We ran rev-vdW-DF2 on a layer of adsorbed CH3C(NCH3)2 on the Ni/Si-terminated NiSi(111) slab (1.54 nm² cell, Me-amd: N,N'-dimethylacetamidinate) (remark: not checked against measurements; a forced packing, past saturation) and found that its E_f/adsorbate (mean) at 4.5 per nm², gas references CH4, NH3 and H2 is 3.89 eV.

We ran RPBE//rev-vdW-DF2 on the Br(ad) layer on Sc/Si-terminated ScSi(010) (cell edges c < a < b) (1.16 nm² of surface per periodic cell) (remark: not checked against measurements; the surface itself rearranges; at best metastable in rev-vdW-DF2; the program warned about an electronic state) and found that its average formation energy per adsorbate with respect to Br2 gas, 10.3 adsorbates/nm² is -1.39 eV.

We ran r2SCAN+rVV10//rev-vdW-DF2 on an adlayer of atomic Cl on Al/Rh-terminated RhAl(110) (1.01 nm² cell) (remark: not checked against measurements; at best metastable in rev-vdW-DF2) and found that its average formation energy per adsorbate with respect to Cl2 gas, 10.9 adsorbates/nm² is -1.68 eV.

When an adlayer of MeCp on Hf/N-terminated HfN(100) (1.03 nm² of surface per periodic cell) is calculated with optB88-vdW//rev-vdW-DF2 (remark: not checked against measurements; a forced packing, past saturation; the program warned about an electronic state), the ΔEf per adsorbate at 4.9 nm^-2 vs. CH4(g) and H2(g), mean is 5.55 eV.

When an adlayer of acac on Ni-terminated δ-Ni2Si(100) (axes b < a < c) (1.05 nm² cell, acac: acetylacetonate) is calculated with optB88-vdW//rev-vdW-DF2 (remark: not checked against measurements; a forced packing, past saturation), the E_f/adsorbate (mean) at 4.8 per nm², gas references CH4, H2O and H2 is 4.90 eV.

We ran r2SCAN+rVV10//rev-vdW-DF2 on an adlayer of SiCl on Ni(111) (0.85 nm² cell) (remark: not checked against measurements) and found that its E_f/adsorbate (mean) at 9.4 per nm², gas references SiH4, HCl and H2 is -2.09 eV and its E_f/adsorbate (mean) at 10.6 per nm², gas references SiH4, HCl and H2 is -1.90 eV.

We ran rev-vdW-DF2 on adsorbed atomic silicon on Si/Ti-terminated Ti5Si3(0001) (1.44 nm² of surface per periodic cell) (remark: not checked against measurements; lies above a mixture of thinner and denser layers in rev-vdW-DF2) and found that its ΔEf per adsorbate at 14.6 nm^-2 vs. SiH4(g) and H2(g), mean is -0.37 eV.

When Cp/NiAl(110) (Al/Ni-terminated) (1.64 nm² of surface per periodic cell) is calculated with rev-vdW-DF2 (remark: not checked against measurements; lies above a mixture of thinner and denser layers in rev-vdW-DF2), the ΔEf per adsorbate at 3.7 nm^-2 vs. CH4(g) and H2(g), mean is 5.75 eV.

When an adlayer of acac on Ru(10-15) (1.35 nm² cell, acac: acetylacetonate) is calculated with rev-vdW-DF2 (remark: not checked against measurements), the E_f/adsorbate (mean) at 0.7 per nm², gas references CH4, H2O and H2 is 2.92 eV, the E_f/adsorbate (mean) at 1.5 per nm², gas references CH4, H2O and H2 is 3.02 eV, the E_f/adsorbate (mean) at 2.2 per nm², gas references CH4, H2O and H2 is 3.14 eV, the E_f/adsorbate (mean) at 3.0 per nm², gas references CH4, H2O and H2 is 3.45 eV and the E_f/adsorbate (mean) at 4.4 per nm², gas references CH4, H2O and H2 is 4.17 eV.

When an adlayer of atomic Si on Si-terminated C49-TiSi2(021) (axes a < c < b) (1.36 nm² of surface per periodic cell) is calculated with rev-vdW-DF2 (remark: not checked against measurements; lies above a mixture of thinner and denser layers in rev-vdW-DF2), the ΔEf per adsorbate at 5.9 nm^-2 vs. SiH4(g) and H2(g), mean is -0.31 eV, the ΔEf per adsorbate at 7.4 nm^-2 vs. SiH4(g) and H2(g), mean is -0.26 eV, the ΔEf per adsorbate at 9.6 nm^-2 vs. SiH4(g) and H2(g), mean is -0.23 eV and the ΔEf per adsorbate at 11.1 nm^-2 vs. SiH4(g) and H2(g), mean is -0.21 eV.

When an adlayer of CH2CHCH2 on Mo(321) (1.11 nm² cell) is calculated with rev-vdW-DF2, the ΔEf per adsorbate at 6.3 nm^-2 vs. CH4(g) and H2(g), mean is 2.32 eV and the ΔEf per adsorbate at 7.2 nm^-2 vs. CH4(g) and H2(g), mean is 2.52 eV.

When SiH adsorbed on Co/Si-terminated CoSi(100) (1.17 nm² of surface per periodic cell) is calculated with optB88-vdW//rev-vdW-DF2 (remark: not checked against measurements; the surface itself rearranges), the ΔEf per adsorbate at 13.7 nm^-2 vs. SiH4(g) and H2(g), mean is -0.30 eV and the ΔEf per adsorbate at 14.5 nm^-2 vs. SiH4(g) and H2(g), mean is -0.22 eV.